Simulation summary

- Al1 Ca2 O7 P1 Zn1 (P2_1, monoclinic): r2SCAN meta-GGA V/N 12.9 Å³/atom
- Cs2PbC14Bi6 (Pm): r2SCAN+rVV10 formation energy with respect to competing phases 48 meV/atom, DOS at E_F 0.12 per eV per atom
- Br1 Cd1 H1 S1 (P6_3mc, hexagonal), (10-11) surface plane: r2SCAN+rVV10 specific surface energy 0.30 J m⁻²
- In2 Pt2 Sc1 (Pmmn, orthorhombic), (011) surface plane: r2SCAN meta-GGA specific surface energy 1.12 J m⁻²
- As1 Pt2 Th1 (Pnma, orthorhombic): r2SCAN meta-GGA mass density 13.68 g/cm³, formation energy with respect to competing phases 158 meV/atom, energy of cohesion 6.06 eV/atom, DOS at E_F 0.49 per eV per atom
- Al1 As1 O4 (I4_1md, tetragonal): HSE06 hybrid DFT calculated E_g^dir 2.94 eV, calculated E_g (with SOC) 2.94 eV
- B1 Ru2 (P-6m2, hexagonal), (0001) surface plane: r2SCAN meta-GGA specific surface energy 2.80 J m⁻²
- Mn1 Nb3 O6 (P6_322, hexagonal), neutral O monovacancy (VO), O-rich: r2SCAN meta-GGA energy of formation 5.25 eV
- Ni2 Si3 (P6_3/mmc, hexagonal): r2SCAN meta-GGA modulus of elasticity in shear 71 GPa, modulus of elasticity 187 GPa
- CsRh2In2 (P4/nmm): r2SCAN+rVV10 surface energy γ of the lowest-energy face in its most stable termination 0.12 J m⁻², WF of the most easily formed facet in its most stable termination 1.61 eV
- Li1 P4 Si3 Sn1 (C2/m, monoclinic): HSE06 hybrid DFT calculated electronic band gap 1.07 eV
- As3 Ba4 In1 Te1 (Cmmm, orthorhombic), (110) surface plane: the study of adsorption in HSE06+D4 (starting from r2SCAN+rVV10's structures) ΔE_O* (HSE06+D4) -0.07 eV, ΔE_S* (HSE06+D4) -1.33 eV, HSE06+D4 adsorption energy difference (O minus S) 1.27 eV
- Bi2 O3 (Pa-3, cubic), no spin: HSE06 hybrid DFT calculated E_g^dir 4.02 eV, mass density 8.23 g/cm³; vs lab value: Bi2 O3 (α (bismite), P21/c): density 9.37 g/cm³ (calculated from unit cell, X-ray density); Bi2 O3 (β, tetragonal, P-421c): band gap 2.58 eV
- Ag15BiAl8B8Se32 (P-4): r2SCANh net spin moment 0.00 Bohr magnetons per atom
- Ga1 Mn3 (I4/mmm, tetragonal), (100) surface plane: r2SCAN meta-GGA WF 4.30 eV
- Ba1 Hg1 Te2 (I4/mcm, tetragonal): r2SCAN+rVV10 V/N 33.0 Å³/atom